Calculated properties

amorphous InGaZnO4 of low density (5.24 g/cm³), O atom (neighbours Ga at 1.84 Å (which has 4 O), Zn at 1.94 Å (4 O), In at 2.08 Å (5 O); 3.29 Å from the defect) at an O vacancy (charge 0; the missing O was bonded to 1 In, 1 Ga and 1 Zn; nearest metals Zn at 1.6 Å, Ga at 1.8 Å, In at 2.5 Å, Zn at 2.6 Å and In at 3.1 Å), 1 eV broadening, energy scale calibrated to ZnO's measured peak
functional: LAK with a full core hole on r²SCAN geometries
remark: such values missed their lab check; a learned potential made the glass
onset of the O K-edge absorption (where the cross-section reaches 0.25 Mb): 532.11 eV
centroid of the O K-edge absorption (over 528 to 548 eV): 538.23 eV
peak energy of the O K-edge absorption (1st of 2 peaks): 535.9 eV
peak energy of the O K-edge absorption (2nd of 2 peaks): 542.1 eV